{"compound": "SnC", "space_group": "P63mc", "system": "neutral C_i center, supercell size: 36 atoms, chemical potential limit: Sn-rich", "method": "PBE+D3(BJ)", "remark": "doubtful: it includes the strain energy of another functional's geometry", "formation energy [eV]": 3.32}
{"compound": "VMo2NbO8", "space_group": "Pmmm", "method": "r2SCAN meta-GGA", "remark": "doubtful", "density [g/cm³]": 5.890, "mean distance to the nearest neighbour [Å]": 1.966, "lattice constant a [Å]": 2.798, "lattice constant b [Å]": 6.796, "lattice constant c [Å]": 6.875, "mean distance from Mo to its 6 nearest neighbours [Å]": 2.009}
{"compound": "W2MoSiGe5", "space_group": "C2", "system": "(001) surface, 13.5 Å film", "method": "revTPSS", "work function [eV]": 4.36}
{"compound": "BiSbS3", "space_group": "R3m", "system": "sheet, 1 layer", "method": "DFT-LDA", "calculated smallest direct gap [eV]": 1.143}